Simulation summary

Calculations on the reaction Si-N + CH3OH → Si-OCH3 + H-N of one molecule with one Si-N bond in a-SiBCN containing 8 at.% H (Si$_{28}$B$_{24}$N$_{54}$C$_8$H$_{10}$ cell) (lowest found in a search over such bonds) with r2SCAN on r2SCAN+rVV10 geometries (remark: barely checked against measurements; the glass is a bond-switching model; this glass's gap and easiest reactions may be those of defects; probably about 0.2 eV too low, to judge by coupled cluster on molecules) yield a transition-state energy (relative to the free gas and the empty glass) of -0.23 eV.

Calculations on the wet-etch step in which aqueous OH⁻ breaks the Si-O bond of the SiO$_2$ cluster model SiF$_3$-OSi(OH)$_3$ (4 further explicit waters, etchant at 1 mol/L, associative path) with LC-ωPBE-D3(BJ)/SMD//B3LYP-D4 (remark: this method missed its lab check) yield a Gibbs energy of the fourth transition state relative to the separated reactants (Si-O breaks and 2 H transfers, 25 °C) of -24.3 kJ/mol and a Gibbs energy of the product complex relative to the separated reactants (25 °C) of -74.9 kJ/mol.

With DFT (r2SCAN), we obtain for Pd$_2$Si (P$\bar{6}$2m) (Fe2P-type structure, in shear on (11-20) along [0001], other stresses relaxed) a strain normal to the plane (at 14% shear strain) of 4.9 %, a strain normal to the plane (at 15.1% shear strain) of 5.7 %, a strain normal to the plane (at 15.8% shear strain) of 6.1 %, a strain normal to the plane (at 16.2% shear strain) of 6.2 %, a strain normal to the plane (at 16.6% shear strain) of 6.0 % and a strain normal to the plane (at 17.5% shear strain) of 6.2 %.

Calculations on the reaction Ir(MeCp)(cod)* → Ir(cyclo[C(CH2)CHCHCHCH])(cod)* + H* on Ir(211) precovered with 7.7 O per nm² (1.82 nm² cell, cod: 1,5-cyclooctadiene) with rev-vdW-DF2 (remark: this method missed its lab check on clean surfaces' barriers; an adsorbed state may be short-lived) yield an activation barrier from the adsorbed reactant of 1.04 eV.

With PBE0-D3(BJ)/SMD//B3LYP-D4 with 12 explicit outer waters, we obtain for [Ge(OH)$_6$]²⁻(aq) + C$_2$H$_5$NO$_2$(aq) ⇌ [Ge(C$_2$H$_3$NO$_2$)(OH)$_4$]²⁻(aq) + 2 H$_2$O (ligand, in any protonation state: acetohydroxamate) (remark: not checked against measurements, and ωB97M-V/SMD's mean absolute error on binding constants is 2.5 log units) a log10 of the equilibrium constant at 25 °C of 7.4.

Calculations on a C atom (in a molecule with no bond to the surface; bonded to 3 H and C; one of 3 alike) of intact adsorbed NEt3 on Si(100)-(2×1) with every dimer capped by one OH and one H, the OH groups aligned on one side of the row (coverage 0.85 per nm²) with r2SCAN ΔSCF on r2SCAN+rVV10 geometries (remark: not checked against measurements; the surface is metastable, as it has a lower form) yield a core-level C 1s binding-energy shift (relative to C bonded to 3 H and C in gaseous NEt3) of -0.65 eV, an initial-state part of the C 1s shift (relative to C bonded to 3 H and C in gaseous NEt3) of 0.51 eV and a final-state (screening) part of the C 1s shift (relative to C bonded to 3 H and C in gaseous NEt3) of -1.16 eV.

With DFT (r2SCAN), we obtain for a chromium substitutional on zirconium in monoclinic ZrO$_2$ (charge +2) (remark: metastable, as the same atoms form a lower defect; the ground state's spin is unsure) a Bader charge of Zr (mean over 2 atoms 3.9 Å from the defect's centre) of 2.66 e, a Bader charge of Zr (one atom 4.2 Å from the defect's centre) of 2.63 e and a Bader charge of O (one atom 4.2 Å from the defect's centre) of -1.35 e.

With PBEsol + harmonic transition-state theory on rescaled r2SCAN geometries and vibrations, we obtain for an excess chlorine atom in a-W$_{36}$Si$_{14}$N$_{50}$ (mean over cells, no tunneling) (remark: not checked against measurements; a cell of the glass isn't fully settled; the settled glass's own saddles weren't calculated, which makes the barrier unsure; mostly host atoms move at a saddle, so the prefactor is poor; leaves out a cell with no converged saddle; for H in metallic glasses such barriers are mostly above the measured ones; a learned potential made the glass; may be off by several orders of magnitude) a log10 of the diffusivity in m²/s (25 °C) of -77.8, a log10 of the diffusivity in m²/s (100 °C) of -63.6 and a log10 of the diffusivity in m²/s (400 °C) of -38.4.

With HISS, we obtain for interstitial oxygen near the 4H-SiC(11$\bar{2}$0)/SiO$_2$ interface (1.7 Å into the amorphous SiO2 from interface 1, bonded to 1 O + 1 Si at charge 0, bonded to 2 Si at charge -2, Fermi level at the VBM of 4H-SiC, against O2 molecules) (remark: one site in one model; its rebonding leaves an atom further out short of a bond; its depth differs with its charge; not checked against measurements) a formation energy (charge -1) of 1.43 eV and a formation energy (charge -2) of 3.72 eV.

With PBEsol ΔSCF on r2SCAN+rVV10 geometries, we obtain for an O atom (in C2H5O; bonded to C, and to C of the surface) of reacted EtOH (split into C2H5O (on C) and H (on C)) on symmetrically dimerized bare diamond(100)(2×1) surface (coverage 0.99 per nm²) (remark: not checked against measurements; other products may be lower) a core-level O 1s binding-energy shift (relative to O bonded to H and C in gaseous EtOH) of -0.84 eV.

Calculations on an N atom (bonded to 2 C and Si) of intact adsorbed SiMe(NMe2)3 on bare Cu(111) (coverage 1.14 per nm²) with RPBE ΔSCF on r2SCAN+rVV10 geometries (remark: its lab check passed, but had no case like this; the hole is probably overscreened in this small cell; a charge-transfer final state, so the main line may lie higher) yield a core-level N 1s binding energy (from the Fermi level, calibrated to one measured line) of 399.82 eV.

Calculations on a nickel substitutional on aluminum in 2H-AlN (charge 0, spin 3/2, about C3v symmetry, nucleus: Al with 4 N at 1.88 to 1.90 Å, 3.08 Å from the atom with the most spin, mean of 3 alike) with r2SCAN on HSE06 geometries (remark: the isotropic part lacks core polarization) yield an isotropic ²⁷Al hyperfine coupling a of -0.22 MHz and an axial ²⁷Al hyperfine coupling b (A∥ = a + 2b) of 0.62 MHz.